Simulation summary

We ran DFT-PBEsol on a neutral aluminum vacancy (7-fold site) in Al₃Ca₂Si₄ [P2₁] (36-atom simulation cell, with respect to the elemental phases) (remark: doubtful) and found that its E_form is 0.0 eV.
When the neutral gallium self-interstitial in Ga₂In₃Sb₅ [Cm] (30-atom simulation cell, with respect to the elemental phases) is calculated with r²SCAN+rVV10, the E_form is 1.8 eV.